Simulation summary

Q: What does DFT-PBEsol give for the band of the Si-O stretch of OH bonded to Si (mixed with the motion of the slab's own bonds; symmetric Si-O stretch of OH bonded to Si; the lower in wavenumber of 2 such; one mode per cell) at the reacting site after the step O-H* + SiMe3Cl → O-SiMe3* + HCl on amorphous SiO2 with 4.1 OH per nm² (1.5 nm² cell) (remark: not checked against measurements; one small patch, and a learned potential made the glass; the product may have lower forms)?
A: The infrared intensity (per cell, field normal to the surface) is 12 km/mol.

Q: What does DFT-PBEsol give for the band of the wag of NH2 bonded to Si (mixed with the motion of the slab's own bonds; one mode per cell) at the reacting site after the step NH3(g) → NH2* + H* (at two bonded surface atoms (bare Si and bare Si)) on otherwise H-saturated Si(110) surface (1.3 nm² supercell) (remark: not checked against measurements; the product may have lower forms; rough, from few k-points)?
A: The infrared intensity (per cell, summed over both in-plane directions) is 46 km/mol.